{"formula": "Ta2Ga9Ca8CsSi6TeO42", "sg": "C2", "xc": "GGA-PBEsol", "bulk modulus [GPa]": 97}
{"formula": "Mn3NiGe3", "sg": "Pnma", "case": "(111) surface", "xc": "r²SCAN", "surface energy [J/m2]": 1.26}
{"formula": "MoGeSi", "sg": "P4/nmm", "xc": "rev-vdW-DF2", "calculated band gap [eV]": 0.00}
{"formula": "U3ScSb5", "sg": "P63/mcm", "xc": "r2SCAN+rVV10", "energy of formation [eV/atom]": -0.77}
{"formula": "Ti4GaGe2SbO16", "sg": "Pmma", "xc": "HSE", "calculated band gap with spin-orbit coupling [eV]": 2.95}
{"formula": "AlWSi (113)", "sg": "Fdd2", "xc": "r²SCAN", "surface energy [J/m2]": 2.18}
{"formula": "Mn3Cu", "sg": "P4/nmm", "xc": "r²SCAN", "calculated band gap [eV]": 0.00}
{"formula": "Cu2Re3N6", "sg": "P63/mcm", "xc": "r²SCAN", "net moment [μB/atom]": 0.00}
{"formula": "Ti9CsN12", "sg": "C2/m", "xc": "r2SCAN+rVV10", "shear modulus [GPa]": 47, "Young's modulus [GPa]": 122}
{"formula": "Cu3BiS3", "sg": "P212121", "xc": "the study of doping limits (r2SCAN, against HSE06's band edges)", "n-type doping limit below the conduction-band bottom [eV]": 0.82}
{"formula": "Hf3GaGd2N3", "sg": "C2/m", "xc": "r²SCAN", "shear modulus [GPa]": 108, "Young's modulus [GPa]": 265}
{"formula": "Os3YNaSi3", "sg": "P4/nmm", "xc": "r²SCAN", "energy of formation [eV/atom]": -0.46}
{"formula": "Al6Cd4O13", "sg": "Iba2", "xc": "r²SCAN", "calculated band gap [eV]": 2.18}
{"formula": "NiFe3Zr2 (21-30)", "sg": "P63/mmc", "xc": "r²SCAN", "work function [eV]": 3.81}
{"formula": "B17PN18", "sg": "P3m1", "xc": "HSE06+D3", "density [g/cm³]": 2.15, "energy above competing phases [meV/atom]": 73}
{"formula": "SiC", "sg": "R-3m", "measured": "SiC (4H, P63mc): band gap 3.2 eV (300 K)", "xc": "HSE", "calculated band gap [eV]": 1.77}
{"formula": "Hf3UC4 (01-18)", "sg": "R-3m", "xc": "r²SCAN", "work function [eV]": 3.17}
{"formula": "WZr15N16", "sg": "Im-3m", "xc": "r²SCAN", "density [g/cm³]": 7.74, "cohesive energy [eV/atom]": 7.12, "states at Fermi level [per eV per atom]": 0.26}
{"formula": "Al4Pb3O9", "sg": "Cmm2", "xc": "HSE", "volume [Å³/atom]": 14.3}
{"formula": "calcium-ferrite-type Ga2CaO4", "sg": "Pnma", "xc": "HSE", "calculated band gap [eV]": 5.10}
{"formula": "InGeAsO6", "sg": "P321", "case": "(11-21) surface", "xc": "r2SCAN+rVV10", "remark": "about 0.4 eV more on a face of like energy", "semilocal electron affinity [eV]": 5.57, "semilocal ionisation energy [eV]": 8.09}
{"formula": "RhMg4LiF12 (112)", "sg": "I41md", "xc": "r²SCAN", "remark": "may be polar", "surface energy [J/m2]": 0.92}
{"formula": "Os4W5C4", "sg": "P63/mmc", "case": "treated as non-magnetic", "xc": "r²SCAN", "energy of formation [eV/atom]": -0.05}
{"formula": "RbInO2", "sg": "Pna21", "xc": "r²SCAN", "density [g/cm³]": 4.94, "energy above competing phases [meV/atom]": 60, "cohesive energy [eV/atom]": 3.88}
{"formula": "Be4MgSe2S3", "sg": "Cmc21", "case": "carriers: holes", "xc": "HSE06 with spin-orbit coupling where it matters, at 300 K", "density-of-states mass of the holes in HSE06 [mₑ]": 1.08}
{"formula": "SnPtMnLi", "sg": "F-43m", "xc": "r²SCAN", "energy of formation [eV/atom]": -0.62}
{"formula": "In2Se3", "sg": "C2", "measured": "In2Se3 (hexagonal): density 5.8 g/cm³ (298 K); In2Se3 (phase not stated): cohesive energy 3.05 eV per atom (heats of formation)", "xc": "r2SCAN+rVV10", "density [g/cm³]": 5.96, "cohesive energy [eV/atom]": 3.35}
{"formula": "In2Ni", "sg": "I4/mcm", "xc": "r²SCAN", "energy of formation [eV/atom]": -0.14}
{"formula": "CuBe5O6", "sg": "P42/mmc", "xc": "r2SCAN+U", "shear modulus [GPa]": 107, "Young's modulus [GPa]": 275}
{"formula": "antifluorite K2O", "xc": "HSE", "calculated least direct gap [eV]": 3.66}
{"formula": "Y6C5", "sg": "P-3m1", "xc": "r2SCAN+rVV10", "energy of formation [eV/atom]": -0.37}
{"formula": "orthorhombic PdS2 (001)", "xc": "r²SCAN", "ionization energy [eV]": 5.20}